Q: What does CCSD(T)//ωB97X-D3(BJ) give for the gas-phase ligand-exchange reaction AlF3 + SiH2I2 → AlF2I + SiH2FI (remark: not checked against measurements)?
A: The ΔrH(298 K) is -15.8 kJ/mol.